DFT results

W(110)-supported Au5 cluster, lowest heaped or upright form by r2SCAN+rVV10 -> r_min(Au-Au) within the cluster 2.69 angstrom, shortest adsorbate–W(surface) distance 2.69 angstrom, total Bader charge of the cluster -2.10 e, net spin magnetization of the cluster by Hirshfeld partitioning 0.0 Bohr magnetons, binding energy of the cluster to the surface, relative to the free cluster in the same frozen geometry (positive if bound) 13.09 eV
gas-phase reaction CH3CH2SH + Si(OH)(OSiH3)3 → H2O + Si(OSiH3)3(SCH2CH3), second reactant: a molecular model of a lone silanol; surface modeled: silica by PW6B95-D3(BJ)//ωB97X-D3(BJ) (remark: not checked against measurements) -> reaction enthalpy ΔHr (298 K) 48.8 kJ mol⁻¹
amorphous SiO2 with 4.1 OH/nm², reaction O-H* + BuCN → O-(BuCN·H)* (BuCN = pentanenitrile), 1.45 nm² cell, gas at 10 Pa by transition-state theory on rev-vdW-DF2//r2SCAN+rVV10 (remark: this method missed its lab check on sticking probabilities; a lower path may exist; one patch of a glass that a learned potential made; the product can fall back, so it assumes a further step that takes 1 s; the slab has a lower form) -> log10 of the site-normalised net rate (s⁻¹) at 150 °C, parallel reactions not considered -11.5, log10 of the site-normalised net rate (s⁻¹) at 250 °C, parallel reactions not considered -12.0, log10 of the site-normalised net rate (s⁻¹) at 350 °C, parallel reactions not considered -12.4, log10 of the site-normalised net rate (s⁻¹) at 450 °C, parallel reactions not considered -12.7
Cu2Al3 in P-3m1, Al interstitial (Al_i), in an open site, not as a dumbbell, lowest such form found by RPBE + dilute-defect thermodynamics with r2SCAN vibrations (remark: not checked against measurements) -> base-10 logarithm of the equilibrium number of defects per lattice site at 400 °C in the stoichiometric compound -6.7, lg cd at thermal equilibrium, 400 °C, +0.2 at.% Al off stoichiometry, cd per lattice site -6.7, lg cd at thermal equilibrium, 400 °C, +0.2 at.% Cu off stoichiometry, cd per lattice site -6.7